- Cd3ZnO4 [Pmn21], electrons: HSE06 + SOC maximum power factor divided by relaxation time at 300 K 1.7 ×10¹⁰ W/(m K² s), maximum power factor divided by relaxation time at 600 K 4.7 ×10¹⁰ W/(m K² s), maximum power factor divided by relaxation time at 900 K 8.5 ×10¹⁰ W/(m K² s)
- half-Heusler ZnLiN, at a temperature of 600 K: r2SCAN phonon frequency at which cumulative κ_lat reaches 50% of the total 127 1/cm, phonon frequency at which cumulative κ_lat reaches 90% of the total 380 1/cm